Crystal; Space group; Method; Result
Zr4Cu; I4/m; r²SCAN; "width of hyperbolic range 0.00 eV; mean interband ε2 from 800 to 2500 nm 49"
TlPtH2Cl8; C2/m; r²SCAN+rVV10 shifted to the HSE06 gap; "theoretical onset above band gap 0.16 eV; onset of direct absorption at 10 per μm 0.99 eV; direct absorption at 589 nm 3.0 per μm; efficiency of an ideal solar cell 0.5 μm thick by direct absorption 14.2 %"
Cr2RhTe4; Fdd2; r²SCAN; "electrons per atom (filled shells, Cr 3d) 4.9; band centre from the Fermi level (filled shells, Cr 3d) -2.37 eV; electrons per atom (filled shells, Rh 4d) 8.4; band centre from the Fermi level (filled shells, Rh 4d) -2.91 eV; electrons per atom (filled shells, Te 5s) 1.8; band centre from the Fermi level (filled shells, Te 5s) -11.87 eV"
Mg2TiAu3; P4/mmm; r²SCAN; "elastic constant (C11) 138 GPa; elastic constant (C12) 85.4 GPa; elastic constant (C13) 95.1 GPa; elastic constant (C33) 131 GPa; elastic constant (C44) 65.8 GPa; elastic constant (C66) 52.0 GPa"
LiCu2Si; Fm-3m; r²SCAN; "nearest neighbours (Cu–Si) 2.47 Å; nearest neighbours (Li–Cu) 2.47 Å"
RbNbCl6; C2/c; r²SCAN+rVV10 shifted to the HSE06 gap; "onset of direct absorption at 1 per μm 3.39 eV; theoretical onset above band gap 0.08 eV; onset of direct absorption at 10 per μm 3.49 eV; direct absorption at 589 nm 0.00 per μm; efficiency of an ideal solar cell 0.5 μm thick by direct absorption 1.8 %"
FrNa2PS4; I-42m; r²SCAN + spin-orbit coupling; r2SCAN gap with the coupling 2.95 eV
La12Ni6Ge; Im-3; r²SCAN; "permittivity at 633 nm (ε1) -4.3; permittivity at 633 nm (ε2) 17"
Nb2Ni3Cu; P63/mmc; r²SCAN; "electrons per atom (filled shells, Nb 4d) 4.4; band centre from the Fermi level (filled shells, Nb 4d) -2.38 eV; electrons per atom (filled shells, Ni 3d) 8.8; band centre from the Fermi level (filled shells, Ni 3d) -2.26 eV; electrons per atom (filled shells, Cu 3d) 9.6; band centre from the Fermi level (filled shells, Cu 3d) -3.50 eV"
CsYCoS3; Cmcm; r²SCAN+rVV10; net magnetic moment 0.00 μB/atom
CsTmS2; R-3m; r²SCAN+rVV10 shifted to the HSE06 gap; "refractive index at long wavelengths 2.17; electronic permittivity 4.72; refractive index at 589 nm 2.26; birefringence at long wavelengths 0.045; birefringence at 589 nm 0.055; Abbe number 17"
Tl2PtNp3O12; R-3m; r²SCAN; magnetisation 0.037 T